Simulation summary

HSE06 hybrid DFT predicts that a fluorine dopant on an oxygen site neighboring a germanium dopant on an yttrium site in cubic Y2O3 [Ia-3] (in its lowest form at each charge) (remark: not checked against measurements) has a formation energy relative to the unstrained crystal at -1.5% hydrostatic volume strain, defect charge 0 of 69 meV, a formation energy relative to the unstrained crystal at +1.5% hydrostatic volume strain, defect charge 0 of -78 meV, an E_f(ε) − E_f(0) for charge state q = 0, biaxial strain ε = -2% in the (001) plane, most favorable orientation of 31 meV, an E_f(ε) − E_f(0) for charge state q = 0, biaxial strain ε = +2% in the (001) plane, most favorable orientation of -154 meV, a formation enthalpy change of the defect in charge state 0 with uniaxial loading along [110] to -1% strain, preferred orientation of -1 meV and a formation enthalpy change of the defect in charge state 0 with uniaxial loading along [110] to +1% strain, preferred orientation of -44 meV.

ωB97M(2) with measured sublimation enthalpies and rev-vdW-DF2's formation energy of the solid gives the reaction Mo((CH3)3CN)2(N(CH3)2)2(g) + 8/3 SiH3Cl(g) → MoSi2(s) + 2/3 SiCl4(g) + 2 CH3C(CH2)CH3(g) + 2 CH3NCH2(g) + 6 H2(g) + N2(g) (remark: the same calculation in ωB97M-V missed its lab check) an enthalpy of reaction at 298 K of 0.70 eV.

r2SCAN meta-GGA gives molybdenum-doped rutile GeO2 (P42/mnm), 2.08% Ge-site substitution, 7.5×10²⁰ cm⁻³ (periodic array of neutral dopants, at the undoped r2SCAN lattice, no spin-orbit coupling) (remark: not checked against measurements) a theoretical mean position of the second-lowest majority-spin Mo d level in the band gap above the VBM of 2.00 eV, a theoretical bottom of the second-lowest majority-spin Mo d level in the gap (above the valence band edge) of 2.00 eV, a theoretical top of the second-lowest majority-spin Mo d level in the gap (above the valence band edge) of 2.00 eV, an occupancy of the second-lowest-lying majority-spin Mo d gap state of 100 % and a share on Mo of the second-lowest majority-spin Mo d level in the gap of 70 %.

r2SCAN meta-GGA gives (0001) cleavage of TaN [P-62m] (ε-phase structure) (remark: this method missed its lab check; r2SCAN probably overstates the clean faces' magnetism; leaves out plastic flow and lattice trapping) a Griffith critical stress intensity factor K_Ic of 1.98 MPa m^0.5.

PBEsol ΔSCF on r2SCAN+rVV10 geometries gives a C atom (bonded to H and 2 C, and to 3 W of the surface; one of 2 alike) of intact adsorbed MgCp2 on W(110) (clean surface) (coverage 0.88 per nm²) (remark: not checked against measurements; partly dissociated, with a bond stretched by over 18%) a core-level C 1s binding-energy shift (relative to C bonded to H, 2 C and Mg in gaseous MgCp2, after adding the adsorbate-free surface's work function) of -0.30 eV.

DFT (PBEsol) gives the band of the antisymmetric Hf-Cl stretch of Cl bonded to Hf (mixed with the skeletal bend at Hf bonded to two Cl and three O; 2 modes per cell) at the reacting site after the step O-HfCl3* + iPrOH → O-HfCl2(OiPr)* + HCl (earlier: HfCl4 binds at O-H and loses Cl as HCl) on α-cristobalite SiO2(101) with 4.9 single silanols per nm² (1.6 nm² cell) (remark: another conformer than in r2SCAN+rVV10; the product may have lower forms) an average length of the stretching bonds of 2.396 angstrom.

r2SCAN with HSE06 band edges gives Re on Ga's site in GaAl3P4 [P-43m] (an ordered alloy, in the growth that favours it most, with chemical potentials relative to the elements of -0.13 eV for Re and -0.39 eV for Ga) (remark: not checked against measurements) a defect formation energy of the +3 charge state for EF at the valence band edge of 2.17 eV, a defect formation energy of the +2 charge state for EF at the valence band edge of 1.49 eV, a defect formation energy of the +1 charge state for EF at the valence band edge of 1.89 eV, a defect formation energy of the 0 charge state for EF at the valence band edge of 2.83 eV, a defect formation energy of the -1 charge state for EF at the valence band edge of 4.99 eV and a defect formation energy of the -2 charge state for EF at the valence band edge of 7.77 eV.

optB88-vdW//rev-vdW-DF2 predicts that SiF3(ads) on Pt(111) (remark: the same calculation in rev-vdW-DF2 missed its lab check) has an energy of formation from HF(g), SiH4(g) and H2(g) of -5.35 eV.

r2SCAN+rVV10 gives a surface Si atom (bonded to H and 2 Si, and to C of the adsorbate; 1.4 Å below the adsorbate-free surface's top heavy atom) beside reacted COS (inserted into a surface Si-Si bond) on (OH + H)/Si(100)-(2×1) (one pair per dimer, all OH on one side of the row) (coverage 0.85 per nm²) (remark: the surface is metastable, as it has a lower form; other products may be lower) a Si–H bond length of 1.49 angstrom, a shortest Si–Si bond of 2.36 angstrom, a Si-Si bond length (max) of 2.37 angstrom and a r(Si_surf–C_ads) of 1.90 angstrom.

PBEsol on rescaled r2SCAN geometries predicts that a self-supporting film (orientation (10-11), thickness 1.07 nm) of VSi2 [P6222] (23 atomic layers, both faces Si-terminated and cut 0.60 Å above the next Si layer, 300 K, current along [11-2-3]) (remark: not checked against measurements; functionals differ widely on its moments) has a ballistic conductance per unit width for a Fermi level shift of -0.2 eV of 3.39 G₀/nm, a ballistic conductance per unit width for a Fermi level shift of -0.1 eV of 3.92 G₀/nm, a ballistic conductance per unit width for a Fermi level shift of +0.1 eV of 2.38 G₀/nm and a ballistic conductance per unit width for a Fermi level shift of +0.2 eV of 3.73 G₀/nm.

PBEsol ΔSCF on r2SCAN+rVV10 geometries predicts that a C atom (bonded to 3 H and C; one of 2 alike) of intact adsorbed acetylacetone (enol) on bare (100) face of TiN (coverage 0.86 per nm²) (remark: not checked against measurements; the hole is probably overscreened in this small cell) has a core-level C 1s binding-energy shift (relative to C bonded to 3 H and C in gaseous Hacac, a mean over 2 such atoms, after adding the adsorbate-free surface's work function) of -2.93 eV.

r2SCAN+rVV10 gives the reaction Sn* + 4 F* + 3 HNMe2(g) → Sn vacancy + SnF(NMe2)3(g) + 3 HF(g) at a top Sn atom (originally bonded to 6 F) on (001) facet of SnF4 (1.65 nm² cell) (remark: this method missed its lab check on which materials etch) a net reaction energy per atom removed of 6.14 eV.

rev-vdW-DF2 gives an ordered monolayer of the carboxylic acid C11H5F17O2 (R-COOH → RCOO* + ½ H2, R = 1H,1H,2H,2H-perfluorodecyl) on unmodified titanium (0001) (3.37 molecules per nm², 1 per cell) (remark: this kind of calculation missed its lab check; r2SCAN+rVV10's magnetism here may be an artefact; such tilts were far too large; a carboxylate has bent over, and binds through its carbon too; without spin, though the layer may be magnetic) a polar angle of the tail axis measured from the substrate normal of 33 °.

ωB97X-D3(BJ) predicts that BCl2F + HF → BClF2 + HCl (gas-phase protonolysis) has an entropy of activation at 298 K and 1 bar (singlet pathway, from separated reactants) of -138.2 J/(mol K) and a ΔZPVE from the separated reactants to the singlet TS of -2.7 kJ mol⁻¹.

r2SCAN+rVV10 gives the reaction SiH3* → SiH2* + H* (further dissociation; following SiH3(NiPr2) → SiH3* + NiPr2*; the grafted Si is bonded to one O of the surface) on bare (-111) surface of monoclinic HfO2 (1.31 nm² cell) a TS bond length of the new H-Hf bond of 1.93 angstrom, a TS bond length of the new Si-O bond of 1.70 angstrom, a TS bond length of the scissile Si-H bond of 2.29 angstrom and an imaginary wavenumber of the transition state (lower limit) of 278 1/cm.

HSE06 hybrid DFT gives a hafnium dopant on a zinc site in ordered Mg0.125Zn0.875Se [F-43m] (an ordered alloy, on the 4b site with 4 Se neighbours at a mean 2.47 Å) (remark: a lower state may be missing; a further charge may be stable) a q_max (stable charge states) of 2 e and a lowest stable charge state of 0.00 e.

r2SCAN meta-GGA gives the Al-P complex formed by replacing two Ru atoms with one Al and one P in Ru [P63/mmc] (96-site supercell) (remark: this method missed its lab check on indium's pairs in Cu and Ag; the interaction reaches far, so further shells and periodic images may matter) a maximum binding energy among the configurations examined (attraction positive) of 0.136 eV.

RPBE gives nickel substituting for copper at the coincidence interface between Al-terminated θ-CuAl2(001) and Ta-terminated WC-type TaN(0001) (one solute atom per 1.08 nm², matched at 3:15 surface cells, rotated by 15°, TaN strained by 0.1% and -3.7%) (remark: not checked against measurements; an idealized interface, with no sites tried inside the TaN) a minimum segregation energy over all sites, relative to a substitutional site in bulk CuAl2 (negative if bound) of -0.19 eV.

r2SCAN on HSE06 geometries predicts that a tungsten dopant on a hafnium site in ordered Hf0.5Zr0.5O2 [Pc] (polar orthorhombic phase, Hf and Zr in alternate (001) planes, charge -2, spin 1, about C1 symmetry, nucleus: O with 2 Zr at 2.12 to 2.24 Å, 1 W at 2.18 Å and 1 Hf at 2.24 Å, 2.18 Å from the atom with the most spin) (remark: this charge is never the stable one) has a net spin within the atom's Voronoi cell of 0.078 electrons.

transition-state theory on rev-vdW-DF2//r2SCAN+rVV10 gives the reaction O-H* + InEt3 → O-InEt2* + C2H6 (first ligand exchange) on hydroxylated rutile SnO2(110) with 4.7 terminal OH and 4.7 bridging OH per nm² (1.29 nm² cell) (remark: r2SCAN+rVV10 missed its lab check on barriers; a lower path may exist; charge probably enters the slab's conduction band, so it's sensitive to the k-mesh and method; other bonds change too; sensitive to the slab's thickness) a log10 of the rate constant in s⁻¹ from the adsorbed state at 100 °C of 8.4, a log10 of the rate constant in s⁻¹ from the adsorbed state at 200 °C of 9.3, a log10 of the rate constant in s⁻¹ from the adsorbed state at 300 °C of 9.9 and a log10 of the rate constant in s⁻¹ from the adsorbed state at 400 °C of 10.4.

HSE06 on r2SCAN geometries gives O_i at a pure-edge threading dislocation with b = 1/3⟨11-20⟩ in AlN [P63mc] (Burgers vector 1/3⟨11-20⟩, line along [0001], glide plane (1-100), core structure: 4 ring, one defect per 10.0 Å of line) (remark: the same calculation in r2SCAN missed its lab check in Si; the clean core has a lower form, which was corrected for; the core shifts or is rebuilt, so it depends on the defects' spacing) a segregation energy to the dislocation with EF at VBM + 0.5 eV, sign chosen so that positive means attraction of 3.50 eV and a segregation energy to the dislocation with EF at VBM + 3.72 eV, sign chosen so that positive means attraction of 4.90 eV.

LAK on r2SCAN geometries predicts that an O atom (bonded to 3 Ga; 3.48 Å from the defect) at an O vacancy holding two H (charge +2; as one H on metal and a hydroxyl; the missing O was bonded to 2 Ga and 1 Zn; nearest metals Zn at 1.7 Å, Ga at 1.8 Å, Ga at 3.1 Å, Ga at 3.3 Å and Ga at 3.3 Å) in amorphous Ga-Zn oxide (Ga:Zn = 2:1) (remark: such values missed their lab check; a learned potential made the glass; includes a lasting rearrangement of the glass) has a ¹⁷O quadrupole coupling constant (C_Q) of 6.03 MHz.

transition-state theory with Eckart tunneling on PW6B95-D3(BJ)//ωB97X-D3(BJ) predicts that the gas-phase protolysis MoHCp(CO)3 + HCOOH → Mo(HCOO)Cp(CO)3 + H2 (remark: the same calculation in ωB97M-V missed its lab check on rates) has a common logarithm of the high-pressure limiting rate coefficient in cm³ molecule⁻¹ s⁻¹ at 100 °C of -37.4, a common logarithm of the high-pressure limiting rate coefficient in cm³ molecule⁻¹ s⁻¹ at 200 °C of -32.5, a common logarithm of the high-pressure limiting rate coefficient in cm³ molecule⁻¹ s⁻¹ at 300 °C of -29.3 and a common logarithm of the high-pressure limiting rate coefficient in cm³ molecule⁻¹ s⁻¹ at 400 °C of -27.0.

B3LYP-D4/C-PCM gives the first transition state in the aqueous cleavage of the Si-O bond of Si(OH)2-O in the ring Si(OH)2O(SiH2O)2 (a cluster model of strained SiO2) by HF with H3PO4 (3 further explicit waters, etchant at 1 mol/L, its parts already together, associative path; at this point: Si-F forms) a distance between the central Si and the leaving O of 1.645 angstrom, an absolute value of the imaginary frequency of 167 1/cm, a length of the forming Si–F bond of 2.249 angstrom and an attack angle relative to the bond to the leaving group of 81 °.